Calculated properties

We ran HSE06-D3(BJ)//r2SCAN+rVV10 on the reaction Hf* + 4 Cl* + 2 Hhfac(g) → Hf vacancy + HfCl2(hfac)2(g) + 2 HCl(g) at a top Hf atom (originally bonded to 4 O and 3 Cl) on chlorinated monoclinic HfO$_{2}$($\bar{1}$11) surface at a Cl coverage of 9.2 nm⁻² (1.31 nm² supercell) (remark: r2SCAN+rVV10 missed its lab check on which materials etch; includes the strain of a crowded layer; may include a rearrangement of the surface) and found that its energy change of the overall reaction per etched atom is 1.22 eV.

We ran GGA-PBEsol on the band of the rock of CH3 bonded to Si (the highest in wavenumber of 3 such; 3 modes per cell) at the reacting site after the step N-H* + SiMe3(NMe2) → N-SiMe3* + HNMe2 on AlN(10-10), with one NH2 on each top Al and one H on each top N (0.9 nm² cell) (remark: not checked against measurements; the product may have lower forms) and found that its surface-normal component of the infrared intensity per cell is 13 km/mol.

When hydroxylated anatase TiO2(001), with 4.7 terminal OH per nm², after adsorbing 6.2 HCl per nm² (1.28 nm² cell) is calculated with r2SCAN+rVV10, the Bader charge before modification (mean), lifted surface O bonded to 2 added H is -1.17 e and the average Bader charge after modification on lifted surface O bonded to 2 added H is -1.21 e.

We ran PBE0-D3(BJ)/SMD//B3LYP-D4 on B-N bond breaking by F⁻(aq) in SiBN modeled as a B(OH)$_{2}$-NHSiH$_{3}$ cluster (plus 3 explicit H2O, etchant conc. 1 M, proceeding associatively) (remark: this method missed its lab check; the change with temperature is unreliable) and found that its base-10 logarithm of the per-bond Eyring rate in s⁻¹ at 80 °C and an etchant concentration of 1 mol L⁻¹ is 1.2.

We ran r2SCAN + transition-state theory with a kT/h prefactor on an In dangling bond with two As and one O back bonds near the interface between HfO$_{2}$ and In-terminated InAs(001) (0.3 Å into the InAs from interface 1, the upper cation-terminated (001) face of InAs against HfO2, total charge 0, reaction: In• + HF → In-F + H) (remark: one path at one site in one model; the released atom ends up bonded, not free; not checked against measurements) and found that its log10(k$_{f}$/s⁻¹) with zero-point energy correction at 125 °C is 9.7, its log10(k$_{f}$/s⁻¹) with zero-point energy correction at 400 °C is 11.2, its zero-point-corrected log10 of the reverse reaction rate in s⁻¹ at 125 °C is 3.9 and its zero-point-corrected log10 of the reverse reaction rate in s⁻¹ at 400 °C is 7.8.

We ran r2SCAN-D4/SMD//B3LYP-D4 on the aqueous oxidation of the Ge-H bond of GeH(GeH3)2-H (a cluster model of germanium) by H2O2 with HCl (3 additional explicit water molecules, 1 M preassociated etchant, single-step oxidation) (remark: this method missed its lab check; B3LYP-D4 and ωB97M-V disagree, so the saddle may be misplaced; ωB97M-V's barriers for Ge and SiGe are far above those from measured etch rates) and found that its free energy of activation ΔG$_{act}$ (25 °C, max. rise from reactants or any prior minimum) is 74.1 kJ/mol and its log₁₀(k$_{TST}$/s⁻¹) per bond (25 °C, [preassociated etchant] = 1 M) is -0.2.

When MgCp2 adsorbed on bare TiN(100) (intact molecule, surface coverage 0.86 nm^-2) is calculated with r2SCAN+rVV10 (remark: the program warned about an electronic state), the Bader charge on the adsorbate (net, positive for electron loss) is -0.01 e and the adsorbate-induced work-function shift, Δφ is -0.38 eV.

When the dissociation of adsorbed SiH$_{2}$Cl into adsorbed SiHCl and H on Rh(211) is calculated with harmonic transition-state theory on rev-vdW-DF2 (remark: this method missed its lab check on barriers), the log10 k$_{b}$ (s⁻¹ per site, unit coverages) at 300 °C is 8.9.

When a pair made of interstitial H and interstitial H in zinc-blende SiGe (an ordered alloy, charge 0, C2v symmetry, local vibrational mode: the 4th highest of 4, mainly a rattling of the whole H2 molecule) is calculated with r²SCAN, the fractional contribution of one of the defect's two hydrogen atoms to the kinetic energy of the mode is 0.49, the proportion of the vibrational mode's kinetic energy carried by the other atom of the defect's H pair is 0.48 and the tilt of the oscillation direction away from ⟨110⟩ for one of the two H atoms of the defect complex is 5 degrees.

We ran transition-state theory on r2SCAN+rVV10 on the reaction O-H* + HfCp(NMe2)3 → O-Hf(C5H5)(NMe2)2* + HNMe2 (HfCp(NMe2)3 = (cyclopentadienyl)tris(dimethylamido)hafnium) at a full inhibitor layer of benzotriazole (bound by benzotriazole + OH* → C6H4N3* + H2O; 2.1 per nm²), less one molecule per cell, on a-SiO$_{2}$ (4.1 OH/nm²) (A = 1.45 nm², P = 10 Pa) (remark: not checked against measurements; from a constrained structure, not a true saddle; one patch of a glass that a learned potential made; the reference layer relaxed to a lower form; the slab has a lower form; with estimated vibrations) and found that its k$_{B}$ T² d ln k/dT for the reaction from the adsorbed state at 250 °C is 0.07 eV, its log10 of the frequency factor for reaction of the adsorbed molecule in s⁻¹ at 250 °C is 10.2, its log10(k/s⁻¹) from the adsorbed state at 250 °C is 9.6, its lg(k$_{rev}$/s⁻¹), T = 250 °C is 6.4 and its log10 of the reaction probability at 250 °C is -1.4.

We ran HSE06 on r2SCAN geometries on an O atom (bonded to 1 In, 1 Ga and 2 Zn; 2.59 Å from the defect) at an O vacancy holding two H (charge 0; as two H on metals; the missing O was bonded to 2 In and 1 Zn; nearest metals In at 2.0 Å, Zn at 2.1 Å, In at 2.1 Å, Zn at 3.6 Å and Zn at 3.6 Å) in underdense amorphous InGaZnO$_{4}$ of density 5.53 g/cm³ (remark: such values missed their lab check; a learned potential made the glass; the sign means little, as η is near 1) and found that its ¹⁷O C_Q is -2.78 MHz.

When the Hf–Os pair (neutral atoms, isolated) (collision: head-on, energy: CM frame, electronic state: lowest found) is calculated with scalar-relativistic Hartree-Fock (remark: not checked against measurements; lacks spin-orbit coupling, which matters here), the r$_{min}$ at 3 eV is 1.848 Å, the r$_{min}$ at 10 eV is 1.626 Å, the r$_{min}$ at 30 eV is 1.426 Å and the r$_{min}$ at 100 eV is 1.194 Å.

When Ce-doped polar orthorhombic HfO$_{2}$ (Pca2₁) with Ce on 6.25% of cation sites ((111) thin film, in-plane biaxial strain +3%, one Hf$_{30}$Ce$_{2}$O$_{64}$ quasirandom supercell, homogeneous ferroelectric switching along the polar/spacer layer-exchange path) is calculated with LDA (remark: not checked against measurements), the polarization switching barrier is 77.4 meV per formula unit, the energy of the switched state relative to the initial state, with the dopant sites unchanged is 0.0 meV per formula unit and the P$_{s}$ = ΔP/2 along the c axis is 46.4 μC/cm².

We ran r2SCAN-D4//ωB97X-D3(BJ) on the formation of the RuO(OH)$_{2}$⁺/O⁻ ion pair in electron collisions with free RuO$_{2}$(OH)$_{2}$ molecules (remark: not checked against measurements) and found that its thermochemical threshold at 0 K is 12.12 eV.

We ran r2SCAN with semicore states on an O atom (bonded to 2 In, 1 Ga and 1 Zn at 1.84 to 2.60 Å) in amorphous 2:2:1 indium-gallium-zinc oxide (no defects, quench #3) (remark: such values missed their lab check; a learned potential made the glass) and found that its ¹⁷O C_Q is -3.99 MHz.

We ran RPBE on cubic ScRu$_{3}$C [#221] (remark: not checked against measurements) and found that its ρ₀λ figure of merit in the constant-mean-free-path approximation is 12.6 ×10⁻¹⁶ Ω m².

We ran scalar-relativistic CCSD(T) on an isolated pair of neutral F and Tl atoms (lowest electronic state found, relative to the separate atoms) (remark: not checked against measurements) and found that its interatomic potential energy U(r) at r = 0.6 Å is 630.7 eV, its interatomic potential energy U(r) at r = 0.7 Å is 367.7 eV and its interatomic potential energy U(r) at r = 0.8 Å is 222.5 eV.

We ran r²SCAN on the C self-interstitial in cubic C [#227] (lowest-energy configuration for each charge state) (remark: the spin is unsure) and found that its (0/-1) defect level above the top of the valence band is 3.68 eV, its pressure coefficient of ε(0/-1) − E$_{V}$ is 2 meV/GPa and its pressure dependence of the (0/-1) level depth below E$_{C}$, d(E$_{C}$ − E$_{T}$)/dP is 3 meV/GPa.

We ran r2SCAN+rVV10 on tetragonal (P42/nmc) Hf0.5Zr0.5O2 with La on 6.25% of the cation sites and compensating vacancies on 1.56% of the O sites (clamped to the polar phase's (111) plane at +3% biaxial strain, in its own lowest orientation, one quasi-random Hf15Zr15La2O63 cell) (remark: not checked against measurements; the tetragonal cell is distorted, and is tetragonal only on average) and found that its smallest of the three pseudocubic lattice parameters is 5.174 Å, its second-longest pseudocubic lattice parameter is 5.185 Å and its longest pseudocubic axis is 5.231 Å.

We ran LAK on r2SCAN geometries on an O atom (bonded to 1 In, 1 Ga and 2 Zn; 2.95 Å from the defect) at an O vacancy holding two H (charge 0; as two H on metals; the missing O was bonded to 2 In, 1 Ga and 1 Zn; nearest metals Zn at 1.9 Å, In at 2.2 Å, Ga at 2.3 Å, In at 2.6 Å and Zn at 3.1 Å) in amorphous 2:1:2 indium-gallium-zinc oxide (remark: such values missed their lab check; a learned potential made the glass; includes a lasting rearrangement of the glass) and found that its ¹⁷O C_Q is -2.03 MHz.

We ran RPBE + defect scattering theory on interstitial B in NiAl [Pm-3m] (remark: not checked against measurements) and found that its residual resistivity increase per at.% of defects, dilute limit is 6.71 μΩ cm per at.%.

We ran r2SCAN+rVV10//rev-vdW-DF2 on an adlayer of NH2 on Si-terminated IrSi(011) (axes b < a < c) (1.57 nm² cell) (remark: not checked against measurements; the surface itself rearranges; at best metastable in rev-vdW-DF2) and found that its adsorbate formation energy averaged over the layer, 15.3 nm⁻², with chemical potentials set by NH$_{3}$(g) and H$_{2}$(g) is 0.21 eV.

When cleavage of the IrF$_{2}$–OH bond in gas-phase IrF$_{2}$(OH) is calculated with r2SCAN-D4//ωB97X-D3(BJ) (remark: not checked against measurements), the bond strength (BDE, 0 K) is 3.07 eV.

We ran ωB97M-V//ωB97X-D3(BJ) on gaseous Rh(PF3)2 (name: bis(trifluorophosphine)rhodium) and found that its E(anion, optimized) − E(anion, neutral geometry) is -0.71 eV.

We ran scalar-relativistic LDA on the Mg–Ru pair (neutral atoms, isolated) (lowest electronic state found, relative to the separated-atom limit) (remark: not checked against measurements) and found that its interatomic potential energy U(r) at r = 1.8 Å is 1.042 eV, its interatomic potential energy U(r) at r = 2 Å is -0.785 eV, its interatomic potential energy U(r) at r = 2.2 Å is -1.406 eV and its interatomic potential energy U(r) at r = 2.4 Å is -1.391 eV.

When the gas-phase ion-pair formation e⁻ + Mo(CO)(CNMe) → Mo(CO)⁺ + CNMe⁻ (as loosely held pieces) + e⁻ (CNMe: methyl isocyanide) is calculated with PBE0-D3(BJ)//ωB97X-D3(BJ) (remark: not checked against measurements; a ground state's spin is unsure), the thermochemical threshold at 0 K is 8.64 eV.

When H_i defect in amorphous In-Zn oxide, cation ratio In:Zn = 1:1 (site average) is calculated with r2SCAN + transition-state theory (remark: a learned potential made the glass; not checked against measurements), the log10(k/s⁻¹) for the lowest-barrier proton transfer between O atoms at 100 °C, q = +1 is 4.7, the log10(k/s⁻¹) for the lowest-barrier proton transfer between O atoms at 250 °C, q = +1 is 7.1 and the log10(k/s⁻¹) for the lowest-barrier proton transfer between O atoms at 400 °C, q = +1 is 8.2.

When an O atom (bonded to 3 In; 2.78 Å from the defect) at an O vacancy holding one H (charge +1; as H on metal; the missing O was bonded to 4 In; nearest metals In at 2.0 Å, In at 2.2 Å, In at 2.8 Å, In at 3.0 Å and In at 3.6 Å) in amorphous indium zinc oxide with an atomic In:Zn ratio of 5:1 is calculated with r²SCAN (remark: not checked against measurements; a learned potential made the glass; without the cell's charged background, about 0.2 eV higher per unit of positive charge; with the core hole its sign may differ), the initial-state oxygen 1s core-electron binding energy minus its mean value in the film without defects is -0.21 eV and the O 1s BE shift (initial state only, same atom, defective minus pristine) is 0.24 eV.

We ran binary-encounter-Bethe (BEB) theory on Hartree-Fock orbitals with an ωB97M-V threshold on gaseous GaHEt (name: ethylhydridogallium) (remark: not checked against measurements) and found that its total electron ionization (EI) cross-section maximum is 9.47 Å² and its peak position of the electron-impact ionization cross section is 69 eV.

When tricarbonyl(trimethylenemethane)ruthenium adsorbed on a full inhibitor layer of acetylacetone (enol) (bound by Hacac → C5H7O2* + ½ H2; 3.3 per nm²) on clean Mo(110) (surface cell area 1.54 nm²) is calculated with transition-state theory on optB88-vdW//r2SCAN+rVV10 (remark: not checked against measurements; with estimated vibrations), the log10 of the first-order rate constant for molecular desorption in s⁻¹ at 150 °C is 11.1 and the log10 of the first-order rate constant for molecular desorption in s⁻¹ at 250 °C is 12.3.

We ran LAK on r2SCAN geometries on an O atom (neighbours Ga at 1.80 Å (which has 4 O), Ga at 1.84 Å (3 O), Zn at 1.97 Å (4 O); 3.05 Å from the defect) at an O vacancy (charge +1; the missing O was bonded to 1 In, 1 Ga and 1 Zn; nearest metals Ga at 1.9 Å, Zn at 2.5 Å, In at 2.6 Å, In at 3.1 Å and Ga at 3.4 Å) in amorphous 3:2:1 indium-gallium-zinc oxide (remark: not checked against measurements; a learned potential made the glass; it may ionize in a larger cell; this form is never the stable one in HSE06) and found that its ¹⁷O Fermi contact term is -43.3 MHz, its ¹⁷O hyperfine tensor eigenvalue closest to zero is -35.1 MHz, its intermediate-magnitude principal value of the ¹⁷O hyperfine tensor is -35.4 MHz and its largest-magnitude principal component of the oxygen-17 hyperfine interaction is -59.4 MHz.

We ran r2SCAN-D4//ωB97X-D3(BJ) on the gas-phase dissociative electron attachment e⁻ + n-C4F9 → n-C3F7 + CF2⁻ (parent molecule: nonafluorobutyl radical) (remark: not checked against measurements) and found that its thermochemical threshold at 0 K is 1.93 eV.